Crystal & Space group & Case & Functional & Remark & Highest phonon wavenumber at q = 0 (without LO–TO splitting) [cm^-1] \\
\hline
4H-Cu & P63/mmc & - & PET-MAD-S 1.6 (machine-learned potential) & without LO-TO splitting & 253 \\
SrAu2Sn & R-3m & - & PBEsol & without LO-TO splitting & 140 \\
tetragonal AlZrZn$_2$ & No. 123 & - & HSE06 & without LO-TO splitting & 243 \\
La2InGa3Al4 & Amm2 & +1.6% uniaxial strain along [001] & r²SCAN & without LO-TO splitting & 283 \\